DFT results

r2SCAN gives Mg replacing Al at the coincident-site interface formed by Al-terminated θ-CuAl2(001) and TiN(001) (interfacial solute density of one atom per 0.72 nm², 1:4 surface cells in coincidence at 0°, TiN side strained by 0.3% and 0.3%) (remark: not checked against measurements; an idealized interface, with no sites tried inside the TiN) a free-surface segregation energy from a substitutional site in bulk CuAl2 (negative if bound) (solute on the TiN fracture surface) of 1.76 eV.